Computed values

YTaN2 [P63/mmc] was studied in r2SCAN, where its DOS within ~0.4 eV of EF equals 0.036 states/eV per atom.
Within r2SCAN, PdAu2In [P4/mmm] is found to have a DOS within ~0.4 eV of EF of 0.388 states/eV per atom.
La2Ir5Ni5 [Pmmm] was studied in r2SCAN-L, where its DOS within ~0.4 eV of EF equals 0.951 states/eV per atom.
Within HSE06, the (10-10) facet of Mg4Rh2PtAu [R-3m] (5.1 Å slab) is found to have a calculated energy band gap of 0.0 eV.